Task: estimate the DFT-PBE result for trigonal Cd1 Mg3 O6 Zn2 in P3m1, No. 156 (uniaxial [11-20] strain of +1%).
Answer: mean transverse strain ε_trans -0.350 %